When substitutional As adjacent to substitutional S in Si (charge 0, spin 1/2, about Cs symmetry, nucleus: Si with 4 Si at 2.35 to 2.37 Å, 3.75 Å from the atom with the most spin, mean of 2 alike) is calculated with HSE06 (remark: the cell is far too small for this state), the spin density integrated over the atom's Voronoi cell is 0.015 electrons, the s-orbital spin population in the atom's PAW sphere is 0.002 electrons, the integrated p spin density inside the atomic PAW sphere is 0.001 electrons and the atomic d spin population ρd (PAW sphere) is 0.001 electrons.
When S incorporated on the O sublattice adjacent to a vacancy on the O sublattice in monoclinic HfO2 (charge +1, spin 1/2, on the O site with 3 Hf at a mean 2.08 Å and the O site with 3 Hf at a mean 2.08 Å, about C1 symmetry, nucleus: Hf with 6 O at 2.04 to 2.22 Å, with the most spin) is calculated with r²SCAN on HSE06 geometries, the spin density integrated over the atom's Voronoi cell is 0.226 electrons.
When Ga incorporated on the Hf sublattice adjacent to W incorporated on the Hf sublattice in HfO4Zr (space group Pc, no. 7) (polar orthorhombic phase, Hf and Zr in alternate (001) planes, charge -2, spin 3/2, about C1 symmetry, nucleus: Hf with 7 O at 2.04 to 2.26 Å, 3.43 Å from the atom with the most spin) is calculated with r²SCAN on HSE06 geometries, the spin density integrated over the atom's Voronoi cell is 0.009 electrons.
We ran r²SCAN on HSE06 geometries on O incorporated on the C sublattice adjacent to Sc incorporated on the Si sublattice in 4H-CSi (space group P6_3mc, no. 186) (4H polytype, charge 0, spin 1/2, on the hexagonal site of C and the quasi-cubic site of Si, about C1 symmetry, nucleus: C with 4 Si at 1.86 to 1.89 Å, 1.86 Å from the atom with the most spin, the lower in isotropic coupling's size of 2 such) and found that its spin density integrated over the atom's Voronoi cell is 0.056 electrons.
When Al incorporated on the La sublattice adjacent to F incorporated on the O sublattice in A-La2O3 (charge 0, spin 1/2, on the O site with 6 La at a mean 2.73 Å, about C1 symmetry, nucleus: La with 6 O at 2.34 to 2.94 Å and 1 F at 2.72 Å, with the most spin) is calculated with r²SCAN on HSE06 geometries (remark: the cell is far too small for this state), the spin density integrated over the atom's Voronoi cell is 0.137 electrons.
When N incorporated on the P sublattice adjacent to the H interstitial in InP (charge 0, spin 1/2, about C3v symmetry, nucleus: P with 4 In at 2.56 to 2.57 Å, 8.77 Å from the atom with the most spin, mean of 6 alike) is calculated with PBEsol on HSE06 geometries, the spin density integrated over the atom's Voronoi cell is 0.003 electrons.
We ran r²SCAN on HSE06 geometries on Ni incorporated on the Zr sublattice in monoclinic O2Zr (charge 0, spin 1, about C1 symmetry, nucleus: Zr with 7 O at 2.05 to 2.28 Å, 3.87 Å from the atom with the most spin) (remark: a lower, rearranged state exists) and found that its spin density integrated over the atom's Voronoi cell is -0.012 electrons.
We ran DD-PBE0 on HSE06 geometries on a Ga-on-As antisite adjacent to Zn incorporated on the Ga sublattice in AsGa (charge 0, spin 1/2, about Cs symmetry, nucleus: Ga with 1 Ga at 2.40 Å and 3 As at 2.44 to 2.49 Å, 2.4 Å from the atom with the most spin) (remark: probably depends on the cell's size) and found that its spin density integrated over the atom's Voronoi cell is 0.000 electrons.
When Ni on C's site in C (space group Fd-3m) (charge +1, spin 1/2, about C2v symmetry, nucleus: C with 4 C at 1.52 to 1.56 Å, 2.47 Å from the atom with the most spin, mean of 4 alike) is calculated with r²SCAN on HSE06 geometries, the spin density integrated over the atom's Voronoi cell is -0.003 electrons.
When Be on Al's site next to Ti on Al's site in wurtzite AlN (space group P63mc) (charge -1, spin 1/2, about Cs symmetry, nucleus: Ti with 5 N at 1.91 to 2.74 Å, part of the defect and with the most spin) is calculated with PBEsol on HSE06 geometries, the spin density integrated over the atom's Voronoi cell is 0.788 electrons.
We ran r²SCAN on HSE06 geometries on substitutional Mn in Ge (at the measured lattice, charge -1, spin 2, about Cs symmetry, nucleus: Ge with 3 Ge at 2.43 to 2.45 Å and 1 Mn at 2.50 Å, 2.5 Å from the atom with the most spin) and found that its spin density integrated over the atom's Voronoi cell is -0.151 electrons.
We ran PBEsol on HSE06 geometries on Nb incorporated on the Sn sublattice adjacent to Zn incorporated on the Sn sublattice in rutile O2Sn (space group P4_2/mnm, no. 136) (charge +1, spin 1, about C1 symmetry, nucleus: Nb with 6 O at 1.83 to 2.10 Å, part of the defect, 4.89 Å from the atom with the most spin) (remark: not a gapped ground state in this method) and found that its spin density integrated over the atom's Voronoi cell is -0.003 electrons.
When Y incorporated on the Ge sublattice adjacent to a vacancy on the O sublattice in hexagonal GeO2 (charge 0, spin 1/2, about C1 symmetry, nucleus: Y with 6 O at 2.07 to 3.01 Å, part of the defect, 3.47 Å from the atom with the most spin) is calculated with PBEsol on HSE06 geometries (remark: this charge is never the stable one), the spin density integrated over the atom's Voronoi cell is 0.004 electrons.
We ran r²SCAN on HSE06 geometries on Ca on Ga's site next to Mn on Ga's site in wurtzite GaN (space group P63mc) (charge 0, spin 3/2, about Cs symmetry, nucleus: Ga with 4 N at 1.92 to 1.97 Å, 3.23 Å from the atom with the most spin, mean of 2 alike) and found that its spin density integrated over the atom's Voronoi cell is 0.014 electrons.
We ran r²SCAN on HSE06 geometries on Mg incorporated on the Si sublattice adjacent to Ti incorporated on the Si sublattice in β-N4Si3 (space group P6_3/m, no. 176) (charge -1, spin 1/2, about C1 symmetry, nucleus: Si with 4 N at 1.72 to 1.74 Å, 1.74 Å from the atom with the most spin, the lower in isotropic coupling's size of 2 such) and found that its spin density integrated over the atom's Voronoi cell is 0.003 electrons.
When La incorporated on the Hf sublattice adjacent to Ti incorporated on the Hf sublattice in zircon-type HfO4Si (charge +1, spin 1, about C1 symmetry, nucleus: Hf with 8 O at 2.04 to 2.29 Å, 8.56 Å from the atom with the most spin) is calculated with HSE06, the spin density integrated over the atom's Voronoi cell is -0.013 electrons, the s-orbital spin population in the atom's PAW sphere is -0.001 electrons, the integrated p spin density inside the atomic PAW sphere is -0.001 electrons and the atomic d spin population ρd (PAW sphere) is -0.013 electrons.
We ran HSE06 on N incorporated on the P sublattice adjacent to a vacancy on the Ga sublattice in GaP (charge -2, spin 1/2, about C1 symmetry, nucleus: P with 4 Ga at 2.36 to 2.38 Å, 3.94 Å from the atom with the most spin) and found that its spin density integrated over the atom's Voronoi cell is 0.026 electrons, its s-orbital spin population in the atom's PAW sphere is 0.001 electrons and its integrated p spin density inside the atomic PAW sphere is 0.016 electrons.
When Cu on Y's site in cubic Y2O3 (space group Ia-3) (charge +1, spin 1/2, on the Y site with 6 O at a mean 2.28 Å, about C1 symmetry, nucleus: Cu with 4 O at 1.86 to 1.91 Å, part of the defect, 3.23 Å from the atom with the most spin) is calculated with r²SCAN on HSE06 geometries, the spin density integrated over the atom's Voronoi cell is 0.004 electrons.
When C incorporated on the Al sublattice adjacent to La incorporated on the Al sublattice in corundum (Al2O3) (charge 0, spin 1/2, about C1 symmetry, nucleus: C with 3 O at 1.34 to 1.42 Å, part of the defect and with the most spin) is calculated with r²SCAN on HSE06 geometries, the spin density integrated over the atom's Voronoi cell is 0.693 electrons.